First-principles data

- Magnéli phase Ti6O11 [P-1]: r2SCAN+U (remark: has imaginary modes; without LO-TO splitting) highest phonon wavenumber at q = 0 (without LO–TO splitting) 798 cm-1
- tetragonal SrCaCu$_2$O$_4$ [I4/mmm]: HSE06 optical dielectric constant 4.93, optical index n 2.22, birefringence Δn 0.443, normal-incidence reflectance below the band gap 0.144, α$_{el}$ 13.5 Å³ per formula unit
- orthorhombic Bi$_2$MoO$_6$ [Pca2$_1$], at 300 K: r2SCAN lattice thermal conductivity κ$_L$ of an individual 100 nm crystallite along the a axis 1.6 W m⁻¹ K⁻¹, grain-interior phonon thermal conductivity parallel to b at 100 nm grain size 0.98 W m⁻¹ K⁻¹, κ$_L$ along c in a single 100 nm grain 1.9 W m⁻¹ K⁻¹
- hexagonal SnNb$_3$S$_6$ [P6$_3$/mcm], hole transport: HSE06+SOC 300 K Seebeck coefficient when doped to 1e+18 carriers per cubic centimeter 10 μV K⁻¹, 300 K Seebeck coefficient when doped to 1e+19 carriers per cubic centimeter 10 μV K⁻¹, 300 K Seebeck coefficient when doped to 1e+20 carriers per cubic centimeter 10 μV K⁻¹, 300 K Seebeck coefficient when doped to 1e+21 carriers per cubic centimeter 8 μV K⁻¹
- tetragonal LaAuSb$_2$ [P4/nmm]: r2SCAN+SOC (remark: The undoped crystal's own electrons and holes change the coefficient by 10 μV/K or more up to 10²¹ per cm³ at 300 K, up to 10²¹ at 600 K and up to 10²¹ at 900 K, and the second set's often at heavier doping and lower temperature too. Those values, of which some even have their sign reversed, hang on the overlap, and on giving electrons and holes the same relaxation time. r2SCAN can close a real gap. HSE06 gives these bands no gap) a-axis electrical conductivity per relaxation time σ/τ of the undoped material at room temperature 530 ×10¹⁸ per Ω m s, a-axis electrical conductivity per relaxation time σ/τ of the undoped material at 600 K 520 ×10¹⁸ per Ω m s, a-axis electrical conductivity per relaxation time σ/τ of the undoped material at 900 K 510 ×10¹⁸ per Ω m s, c-axis electrical conductivity per relaxation time σ/τ of the undoped material at room temperature 36 ×10¹⁸ per Ω m s, c-axis electrical conductivity per relaxation time σ/τ of the undoped material at 600 K 38 ×10¹⁸ per Ω m s, c-axis electrical conductivity per relaxation time σ/τ of the undoped material at 900 K 40 ×10¹⁸ per Ω m s
- orthorhombic HfS$_3$ [Cmcm], hole transport: r2SCAN+SOC (remark: The undoped crystal's own electrons and holes change the coefficient by 10 μV/K or more up to 10¹⁸ per cm³ at 900 K, and the second set's often at heavier doping and lower temperature too. Those values hang on the gap, and on giving electrons and holes the same relaxation time. r2SCAN usually makes a gap too narrow. HSE06 gives these bands a gap of 1.79 eV) peak τ-scaled power factor σS²/τ at room temperature under the constraint abs(S) ≥ 100 μV K⁻¹ 5.6 ×10¹⁰ W/(m K² s)
- tetragonal Co$_2$FeF$_6$ [P4$_2$/mnm], at 300 K: r2SCAN+U median phonon MFP for thermal transport 18 nm, median heat-carrier speed 2.9 km s⁻¹, median lifetime of the phonons responsible for heat conduction 5.1 ps
- monoclinic NiBi$_2$ [C2/m]: r2SCAN resistivity temperature coefficient α at room temperature 0.34 % per K, 77 K resistivity 7.7 μΩ-cm, resistivity of a 8 nm nanowire along the most favorable of the three axes at room temperature 35 μΩ-cm, current-weighted MFP at room temperature 5.2 nm, Drude lifetime τ$_D$ at room temperature 8.0 fs, Wiedemann–Franz estimate of κ$_e$ at room temperature 21 W m⁻¹ K⁻¹